HSE06 on r2SCAN geometries predicts that a Zn atom (bonded to 3 O and 1 H; to 4 O without the defect; 1.73 Å from the defect) at an O vacancy with one H 4.0 Å away (charge -1; as H on metal; the missing O was bonded to 1 Ga and 2 Zn; the metals nearest to the vacant site are Zn at 1.4 Å, Zn at 1.7 Å, Ga at 2.1 Å, Ga at 3.1 Å and Zn at 3.2 Å) in a-GaZnO (Ga:Zn = 1:2) (remark: such values missed their lab check; a learned potential made the glass; metals trap two of the electrons, and in HSE06 such forms are almost never as stable as charge +1) has a ⁶⁷Zn quadrupole coupling constant (C_Q) of -10.1 MHz.
r2SCAN gives a Zn atom (bonded to 3 O; to 4 O without the defect; 1.80 Å from the defect) at an O vacancy (charge +2; the missing O was bonded to 1 Ga and 2 Zn; nearest metals Zn at 1.8 Å, Zn at 1.8 Å, Ga at 2.9 Å, Zn at 3.1 Å and Zn at 3.5 Å) in a-GaZnO (Ga:Zn = 1:5) (remark: such values missed their lab check; a learned potential made the glass) a ⁶⁷Zn quadrupole coupling constant (C_Q) of 48.4 MHz and an EFG asymmetry parameter η of 0.79.
LAK on r2SCAN geometries predicts that a Zn atom (with a share of the trapped electrons; neighbours O at 1.93, 2.01 and 2.09 Å; nearest metal In at 2.62 Å; 4.12 Å from the defect) at interstitial H (charge -1; as a hydroxyl; nearest metals Ga at 2.4 Å, In at 2.5 Å, Ga at 2.5 Å, Zn at 2.6 Å and Zn at 2.6 Å) in amorphous In-Ga-Zn oxide (In:Ga:Zn = 5:1:6) (remark: such values missed their lab check; a learned potential made the glass; it may ionize in a larger cell; metals trap two of the electrons, and in HSE06 such forms are almost never as stable as charge +1; includes a lasting rearrangement of the glass; the sign means little, as η is near 1) has a ⁶⁷Zn quadrupole coupling constant (C_Q) of -16.0 MHz and an EFG asymmetry parameter η of 0.95.
HSE06 on r2SCAN geometries predicts that a Zn atom (bonded to 4 O at 1.88 to 2.04 Å) in a-InZnO (In:Zn = 1:3) (pristine, quenched model 6) (remark: such values missed their lab check; a learned potential made the glass) has a ⁶⁷Zn quadrupole coupling constant (C_Q) of 17.1 MHz.
HSE06 on r2SCAN geometries predicts that a Zn atom (bonded to 4 O; 3.76 Å from the defect) at an O vacancy with one H 2.9 Å away (charge -1; as H on metal; the missing O was bonded to 4 Zn; the metals nearest to the vacant site are Zn at 1.5 Å, Zn at 1.6 Å, Zn at 1.8 Å, Zn at 2.3 Å and Zn at 3.2 Å) in a-InZnO (In:Zn = 1:2) (remark: such values missed their lab check; a learned potential made the glass; it may ionize in a larger cell; metals trap two of the electrons, and in HSE06 such forms are almost never as stable as charge +1) has a ⁶⁷Zn quadrupole coupling constant (C_Q) of 13.6 MHz.
LAK on r2SCAN geometries predicts that a Zn atom (bonded to 4 O; 3.95 Å from the defect) at interstitial H (charge +1; as a hydroxyl; nearest metals Ga at 2.4 Å, Zn at 2.5 Å, Ga at 2.7 Å, Zn at 2.8 Å and In at 2.9 Å) in amorphous mixed oxide of indium, gallium and zinc in the atomic proportions 1:1:2 (remark: such values missed their lab check; a learned potential made the glass) has a ⁶⁷Zn quadrupole coupling constant (C_Q) of 24.9 MHz.
LAK on r2SCAN geometries predicts that a Zn atom (neighbours O at 1.98, 1.99 and 2.01 Å; H at 1.66 Å; nearest metal Zn at 2.69 Å; 1.66 Å from the defect) at an O vacancy holding two H (charge +2; as one H on metal and a hydroxyl; the missing O was bonded to 4 Zn; nearest metals Zn at 1.9 Å, Zn at 2.0 Å, Zn at 2.2 Å, Zn at 2.4 Å and Zn at 2.7 Å) in a-InZnO (In:Zn = 1:5) (remark: such values missed their lab check; a learned potential made the glass) has a ⁶⁷Zn quadrupole coupling constant (C_Q) of 11.4 MHz and an EFG asymmetry parameter η of 0.57.
HSE06 on r2SCAN geometries gives a Zn atom (bonded to 5 O; to 3 O without the defect; 2.54 Å from the defect) at an O vacancy (charge +2; the missing O was bonded to 2 Ga and 1 Zn; nearest metals Ga at 1.9 Å, Ga at 2.2 Å, Zn at 2.5 Å, Ga at 3.4 Å and Ga at 3.5 Å) in a-GaZnO (Ga:Zn = 2:1) (remark: such values missed their lab check; a learned potential made the glass) a ⁶⁷Zn quadrupole coupling constant (C_Q) of 19.6 MHz.
LAK on r2SCAN geometries predicts that a Zn atom (bonded to 4 O; 2.88 Å from the defect) at an O vacancy (charge +2; the missing O was bonded to 2 In and 2 Zn; nearest metals In at 2.2 Å, Zn at 2.3 Å, Zn at 2.5 Å, In at 2.7 Å and Zn at 2.9 Å) in amorphous In-Zn oxide (In:Zn = 1:1) (remark: such values missed their lab check; a learned potential made the glass; includes a lasting rearrangement of the glass) has a ⁶⁷Zn quadrupole coupling constant (C_Q) of 21.3 MHz.
LAK on r2SCAN geometries predicts that a Zn atom (bonded to 4 O; 3.16 Å from the defect) at an O vacancy (charge +2; the missing O was bonded to 1 Ga and 2 Zn; nearest metals Zn at 2.1 Å, Zn at 2.3 Å, Ga at 2.9 Å, Zn at 3.1 Å and Zn at 3.2 Å) in amorphous In-Ga-Zn oxide (In:Ga:Zn = 1:1:4) (remark: such values missed their lab check; a learned potential made the glass; the sign means little, as η is near 1) has a ⁶⁷Zn quadrupole coupling constant (C_Q) of 14.5 MHz.
LAK on r2SCAN geometries predicts that a Zn atom (bonded to 4 O; 3.07 Å from the defect) at interstitial H (charge +1; as a hydroxyl; nearest metals Zn at 2.3 Å, Ga at 2.5 Å, Ga at 2.6 Å, In at 2.6 Å and In at 2.9 Å) in amorphous mixed oxide of indium, gallium and zinc in the atomic proportions 2:1:3 (remark: such values missed their lab check; a learned potential made the glass) has a ⁶⁷Zn quadrupole coupling constant (C_Q) of 14.7 MHz.
LAK on r2SCAN geometries gives a Zn atom (bonded to 5 O; 2.54 Å from the defect) at interstitial H (charge +1; as a hydroxyl; nearest metals Ga at 2.4 Å, Zn at 2.5 Å, Ga at 2.8 Å, Zn at 2.9 Å and Ga at 3.1 Å) in amorphous mixed oxide of indium, gallium and zinc in the atomic proportions 3:2:1 (remark: such values missed their lab check; a learned potential made the glass) a ⁶⁷Zn quadrupole coupling constant (C_Q) of -12.2 MHz.
r2SCAN predicts that a Zn atom (bonded to 3 O at 1.84 to 1.97 Å) in amorphous Ga-Zn oxide (Ga:Zn = 1:1) (defect-free, quenched sample 3) (remark: such values missed their lab check; a learned potential made the glass) has a ⁶⁷Zn quadrupole coupling constant (C_Q) of 48.8 MHz and an EFG asymmetry parameter η of 0.42.
r2SCAN predicts that a Zn atom (bonded to 4 O; 2.63 Å from the defect) at interstitial H (charge -1; as H on metal; nearest metals Zn at 1.6 Å, In at 2.2 Å, Zn at 2.6 Å, Ga at 2.7 Å and Ga at 3.1 Å) in amorphous mixed oxide of indium, gallium and zinc in the atomic proportions 1:3:6 (remark: such values missed their lab check; a learned potential made the glass; usually not the lowest form at this charge; includes a lasting rearrangement of the glass) has a ⁶⁷Zn quadrupole coupling constant (C_Q) of -23.8 MHz and an EFG asymmetry parameter η of 0.50.